Calculated properties

Within harmonic transition-state theory on r2SCAN+rVV10//rev-vdW-DF2, the reaction SiClN(C(CH3)(NCH3))(CH3)* → SiN(C(CH3)(NCH3))(CH3)* + Cl* on Co/Si-terminated CoSi(100) (remark: the same calculation in rev-vdW-DF2 missed its lab check on barriers; the slab's lower magnetic state isn't used) is found to have a log10 of the forward rate constant in s⁻¹ at 200 °C of 10.0, a log10 of the forward rate constant in s⁻¹ at 300 °C of 10.6, a log10 of the forward rate constant in s⁻¹ at 400 °C of 11.0 and a log10 k_b (s⁻¹ per site, unit coverages) at 300 °C of 13.0.
A W-on-Ga substitution in zinc-blende GaAs was studied in HSE06 hybrid DFT, where its PL band width W(300 K) for hole capture by the 0 state equals 0.20 eV.
Within r2SCAN+rVV10, the reaction O-H* + SiH4 → O-SiH3* + H2 on amorphous SiO₂ with 4.1×10¹⁴ OH/cm² (surface cell area 1.45 nm²) (remark: this method missed its lab check on barriers; one patch of a glass that a learned potential made; the slab has a lower form) is found to have an E_a from the adsorbed state of 1.50 eV and an E_TS relative to the separated reactants of 1.17 eV.
Within optB88-vdW//rev-vdW-DF2, Mo(CH₂CHCH₂)(ad) + O(ad) → Mo(ad) + CH₂CH(CH₂)O(ad) on Mo(321) (remark: the same calculation in rev-vdW-DF2 missed its lab check; the saddle is only one stage's, and another may be higher; DFT didn't follow the whole path) is found to have an activation energy relative to the separately adsorbed reactants of 2.61 eV.
Within harmonic transition-state theory on RPBE//rev-vdW-DF2, the reaction Ti(N(CH3)2)Cl2* → TiCl2* + N(CH3)2* on Si-terminated C54-TiSi2(111) is found to have a log10 of the forward rate constant in s⁻¹ at 200 °C of 7.5, a log10 of the forward rate constant in s⁻¹ at 300 °C of 8.4, a log10 of the forward rate constant in s⁻¹ at 400 °C of 9.0 and a log10 k_b (s⁻¹ per site, unit coverages) at 300 °C of 10.7.
the gas-phase ion-pair formation e⁻ + ZnEtPh → ZnPh⁻ + C2H5⁺ + e⁻ was studied in r2SCAN-D4//ωB97X-D3(BJ) (remark: not checked against measurements), where its thermochemical threshold E_th(0 K) equals 9.85 eV.
Within r2SCAN meta-GGA, strontium-doped HfO₂, monoclinic P21/c polymorph, 3.12% cation-site substitution, 1.56% of O sites vacant as compensation (Hf₃₁SrO₆₃ SQS supercell, one configuration, matched to the polar phase's (111) plane at +3% biaxial strain, own lowest-energy orientation) (remark: not checked against measurements) is found to have a mean static relative permittivity at constant strain of 18.9, a static κ normal to the film at fixed strain, with the long axis about 55° and the 2-fold axis about 55° off the film normal and the normal in the obtuse angle of 19.5, a ⟨ε_∞⟩ of 4.60, a lowest principal static dielectric constant at constant strain of 15.5, a middle principal static relative permittivity at fixed strain of 19.9 and a highest principal component of the static clamped-strain permittivity of 21.5.
Within transition-state theory on HSE06-D3(BJ)//r2SCAN+rVV10, (cyclopentadienyl)tris(dimethylamido)hafnium adsorbed on a full inhibitor layer of pivalic acid (bound by tBuCOOH + NH2* → C5H9O2* + NH3; 3.4 per nm²), less one molecule per cell, on a-Si₃N₄ with 4.3 NH₂/nm² and 4.3 NH/nm² (A = 1.16 nm², P = 10 Pa) (remark: not checked against measurements; one patch of a glass that a learned potential made; the slab has a lower form; with estimated vibrations) is found to have a log10(equilibrium coverage) of the molecularly adsorbed species at 250 °C, as a fraction of sites and with reactions neglected of -7.8.
Zr2Si in I4/mcm was studied in r2SCAN meta-GGA (remark: not checked against measurements), where its S_F, summed over both spins equals 15.9 Å⁻², its ⟨v_F⟩ equals 4.98 ×10⁵ m/s and its N(E_F) equals 0.438 states/(eV atom).
an isolated pair of neutral P and Ge atoms (lowest electronic state found, relative to the separate atoms) was studied in scalar-relativistic Hartree-Fock (remark: not checked against measurements), where its V(r = 0.2 Å) equals 9100.1 eV, its V(r = 0.25 Å) equals 5686.1 eV, its V(r = 0.3 Å) equals 3688.4 eV, its V(r = 0.35 Å) equals 2485.8 eV, its V(r = 0.4 Å) equals 1746.6 eV and its V(r = 0.45 Å) equals 1275.0 eV.
Within optB88-vdW//rev-vdW-DF2, the elementary step cyclo[CH(SiCl₂)CHCHCHCH]* → C5H5* + SiCl₂* on TiSi(210) (Si termination, cell axes b < c < a) (remark: not checked against measurements) is found to have a reaction energy at infinite separation of the adsorbed species of -0.26 eV.
The reaction Hf* + 4 F* + HCOOH(g) → Hf vacancy + HfF3(HCOO)(g) + HF(g) at a top Hf atom (originally bonded to 6 F) on amorphous HfF4 (1.39 nm² cell) was studied in r2SCAN+rVV10 (remark: this method missed its lab check on which materials etch; one site of one small amorphous model), where its overall reaction energy, normalized per atom removed equals 3.17 eV.
Within r2SCAN meta-GGA, a P-on-Si substitution in HfSiO₄ in I4₁/amd (total magnetic moment 1 μB for q = 0 and 0 μB for q = -1) (remark: one charge is never the lowest (negative U); it has rearranged away from the named sites; this method missed its lab check) is found to have a charge-state transition level (0/-) referenced to the VBM of 4.03 eV and a charge-state transition level (0/-) under the CBM of 1.97 eV.
Interstitial Mg in zinc-blende GaSb in F-43m was studied in r2SCAN+rVV10 with HSE06 band edges (remark: a lower state may be missing; a further charge may be stable), where its highest stable charge state equals 2 e and its minimum stable charge q_min equals 0.00 e.
an MFM capacitor at V = 0 (film: Pca21 Hf₀.₅Zr₀.₅O₂ (111), both electrodes: Ru (0001)) (6 cation planes thick, ordered alloy, hcp Ru strained to fit the film, abrupt single-domain model, polarization counted from cubic fluorite, with 1/4 O added for each outermost cation at its top interface, polarized away from the top interface, at the interface that the polarization points toward) was studied in r2SCAN+rVV10 (remark: not checked against measurements), where its interlayer spacing between the last cation layer of the film and the first electrode layer equals 2.80 angstrom, its buckling of the first electrode layer equals 0.17 angstrom, its Q_Bader/A of the electrode's nearer half equals -0.74 e/nm², its average net charge on the film's outermost oxygen atoms from Bader analysis equals -1.27 e and its maximum vertical offset Δz of the film's O from its outermost cations (positive toward the electrode) equals 0.79 angstrom.
Ti in place of one Co atom in the top plane of the ferromagnetic Co(0001) surface was studied in rev-vdW-DF2 (remark: this method missed its lab check on pure metals), where its incorporation energy of Ti in place of Co with respect to crystalline Ti and ferromagnetic crystalline Co equals -0.83 eV and its segregation energy ΔE_seg referenced to a like site 4.0 Å beneath the surface (negative values favour this site) equals -0.17 eV.
An O atom (bonded to 1 In and 2 Ga at 1.83 to 2.06 Å) in amorphous mixed oxide of indium, gallium and zinc in the atomic proportions 1:2:1 (pristine, quenched model 1) was studied in LAK on r2SCAN geometries (remark: such values missed their lab check; a learned potential made the glass), where its electric quadrupole coupling constant C_Q of the O-17 nucleus equals 5.33 MHz.
An O atom (bonded to 2 Ga and 1 Zn; 2.86 Å from the defect) at an O vacancy holding two H (charge +2; as one H on metal and a hydroxyl; the missing O was bonded to 1 Ga and 3 Zn; nearest metals Ga at 1.7 Å, Zn at 2.1 Å, Zn at 2.2 Å, Zn at 2.7 Å and Ga at 3.0 Å) in amorphous mixed oxide of indium, gallium and zinc in the atomic proportions 1:3:2 was studied in HSE06 on r2SCAN geometries (remark: such values missed their lab check; a learned potential made the glass; includes a lasting rearrangement of the glass), where its electric quadrupole coupling constant C_Q of the O-17 nucleus equals 5.87 MHz.
the Σ9 (221)[1-10] symmetric tilt grain boundary in diamond-cubic C was studied in r2SCAN meta-GGA (remark: not checked against measurements), where its work of separation, W_sep equals 7.58 J m⁻².
Within LDA on rescaled PBEsol geometries, the step edge parallel to [11̄1] between (110) terraces of MoSi₂ (C11b structure, unreconstructed, one layer high, from the vicinal (2 1 -1) surface with terraces 5.9 Å wide, second lowest-energy edge termination in PBEsol at midway chemical potentials, whose least coordinated atom is Si with 5 neighbours, with 1 more Si atom per period than the crystal and its terraces would have) (remark: such dipoles came out smaller than the few measured ones) is found to have a dipole moment per step-edge period μ_step (positive for a work function decrease) of -0.565 D.
the fcc Cu(001) / Ru-terminated CsCl-type RuAl(001) junction (listed bottom to top, common cell with 13:10 surface unit cells, peak strain 1.7%, successive crystals' close-packed directions rotated 15°) was studied in PBEsol + Landauer transport (remark: the same calculation in r2SCAN missed its lab check on sharp joins of pure metals; an idealized interface; its magnetic state is unsure; a layer is distorted or partly rebuilt; a lower structure may exist), where its specific resistance equals 1.07 fΩ m², its mean electron reflectance for upward incidence from the lower Cu equals 52.8 %, its mean interface reflection probability for electrons from the upper RuAl equals 58.3 % and its Landauer–Büttiker conductance per unit area equals 0.5188 ×10¹⁵ S/m².
Co on C's site in MoC in P-6m2 (rich limits set by the pure elements or spontaneous vacancies, ignoring other compounds) was studied in optB86b-vdW on r2SCAN geometries (remark: not checked against measurements), where its dissolution energy of Co from bulk Co (Mo-rich) equals 4.36 eV and its dissolution energy of Co from bulk Co (C-rich) equals 4.81 eV.
Within HSE06 hybrid DFT, a Pd-on-Al substitution in wurtzite AlN in P6₃mc (energetically preferred configuration in each charge state) (remark: not checked against measurements) is found to have a ΔE_form at ε_vol = -1.5% (hydrostatic), q = +1, E_F at VBM of 104 meV, a ΔE_form at ε_vol = +1.5% (hydrostatic), q = +1, E_F at VBM of -101 meV, a change in defect formation energy at -2% biaxial strain in the (001) plane for charge state +1, with the Fermi level at the VBM of 212 meV, a change in defect formation energy at +2% biaxial strain in the (001) plane for charge state +1, with the Fermi level at the VBM of -221 meV, a formation energy at -1% strain under [100] uniaxial stress relative to the unstrained crystal, charge state +1, energetically most favourable orientation, Fermi level at the valence band maximum of 32 meV and a formation energy at +1% strain under [100] uniaxial stress relative to the unstrained crystal, charge state +1, energetically most favourable orientation, Fermi level at the valence band maximum of -38 meV.
the reaction AlH(EtCp)* → AlH* + (EtCp)* on Al/Ni-terminated NiAl(110) was studied in optB88-vdW//rev-vdW-DF2 (remark: the same calculation in rev-vdW-DF2 missed its lab check), where its E_a from the adsorbed reactant equals 1.51 eV.
Within r2SCAN molecular dynamics, the recoil ejection of Cl from the surface of amorphous HfO2 with 6.7 OH per nm², then modified (OH replaced by Cl: 0.8 per nm²) (outermost Cl coordinated to 1 Hf of the surface, one run after a 6.414 eV kick straight out along the normal, lateral cell area 1.19 nm², 0 K) (remark: the fragment may still share charge with the slab where its flight was stopped; a learned potential made the glass) is found to have a surface-normal KE of Cl (t = 8.8 fs) of 5.86 eV, a surface-normal KE of Cl (t = 17.8 fs) of 5.00 eV, a surface-normal KE of Cl (t = 28.3 fs) of 4.18 eV, a surface-normal KE of Cl (t = 38.8 fs) of 3.57 eV and a surface-normal KE of Cl (t = 50.8 fs) of 3.06 eV.
The band of the bend of SiH bonded to three Si (4 modes per cell) at the reacting site before the step Cl* + H* → HCl(g) (at two bonded surface atoms (Ge-Cl and Ge-H)) on otherwise H-saturated Si(110) surface (1.3 nm² surface cell) was studied in r2SCAN+rVV10, where its ω_harm (lowest mode of the band) equals 611 cm⁻¹ and its harmonic vibrational frequency of the band's highest mode equals 639 cm⁻¹.
Within ωB97M-V//ωB97X-D3(BJ), the gas-phase reaction SiCl3(CH2CH2CH3) + Si(NH2)(OSiH3)3 → SiCl2(NH2)(CH2CH2CH3) + SiCl(OSiH3)3 (second reactant: a molecular model of an amino group on oxide; surface modeled: silicon oxynitride) (remark: not checked against measurements) is found to have a ΔH_TS (298 K, singlet, step 2 of 2, vs. separated reactants) of 39.3 kJ/mol.
Within r2SCAN meta-GGA, InP in F4̄3m (relaxed [111] tensile loading at a fixed hydrostatic pressure of −2 GPa, stress and strain measured from equilibrium at that pressure) is found to have a true stress at 1% tensile strain of 1.06 GPa, a true stress at 2.5% tensile strain of 2.61 GPa, a true stress at 5% tensile strain of 5.03 GPa, a true stress at 7.5% tensile strain of 7.15 GPa, a true stress at 10% tensile strain of 8.83 GPa and a true stress at 12.5% tensile strain of 9.90 GPa.
Within r2SCAN+rVV10, one Kr atom in hydrogenated amorphous carbon with 36 atomic percent hydrogen (simulated as C₉₆H₅₄) (static structure, most stable location in one simulation box, center-to-nearest-atom distance in undisturbed glass: 2.38 Å, shortest contact: Kr···H 2.60 Å) (remark: the glass is a bond-switching model) is found to have an atoms-in-molecules (AIM) charge on krypton of 0.00 e, a Δr_max of the host atoms of 0.27 angstrom and a strain energy of the glass network of 0.07 eV.
the reaction RuCp(CO)2* → Ru(CO)2* + (Cp)* on Ru(0001) was studied in RPBE//rev-vdW-DF2 (remark: a much lower path may exist; DFT didn't follow the whole path), where its E_a from the adsorbed reactant equals 1.23 eV.
the gas-phase dissociation Zr(MeCp)Me → ZrMe + MeCp was studied in B2GP-PLYP-D3(BJ)//ωB97X-D3(BJ) (remark: not checked against measurements; a ground state's spin is unsure; spin-contaminated), where its energy required to break the bond at T = 0 K equals 4.71 eV.
An In atom (bonded to 5 O; 3.94 Å from the defect) at an O vacancy holding one H (charge -1; as H on metal; the missing O was bonded to 3 In; nearest metals Ga at 1.6 Å, In at 2.1 Å, In at 2.1 Å, In at 2.2 Å and In at 3.9 Å) in amorphous mixed oxide of indium, gallium and zinc in the atomic proportions 10:1:1 was studied in r2SCAN meta-GGA (remark: not checked against measurements; a learned potential made the glass; it may ionize in a larger cell; metals trap two of the electrons, and in HSE06 such forms are almost never as stable as charge +1; without the cell's charged background, about 0.2 eV higher per unit of positive charge; with the core hole its sign may differ), where its initial-state In 1s core-level binding energy shift relative to the In average in the defect-free film equals 0.30 eV and its initial-state ΔBE(In 1s) vs. the same atom without the defect equals -0.13 eV.